Simulation summary

| Crystal | System | Theory | Shortest distance from the molecule's S to the surface's Ti [Å] | Net Bader charge of the adsorbed molecule [e] |
|---|---|---|---|---|
| clean TiN(100) surface | ethanethiol adsorbed, 1.16 nm² supercell | r2SCAN+rVV10 | 2.68 | -0.02 |